First-principles data

a-InGaZnO4 (low density, 5.24 g/cc), Ga atom (bonded to 4 O; 3.68 Å from the defect) at an O vacancy holding one H (charge -1; as H on metal; the missing O was bonded to 1 In, 1 Ga and 1 Zn; nearest metals Zn at 1.6 Å, Ga at 2.1 Å, In at 2.7 Å, In at 3.6 Å and In at 3.7 Å) | HSE06 on r2SCAN geometries (remark: such values missed their lab check; a learned potential made the glass; metals trap two of the electrons, and in HSE06 such forms are almost never as stable as charge +1; includes a lasting rearrangement of the glass) | quadrupole coupling C_Q of ⁷¹Ga 14.0 MHz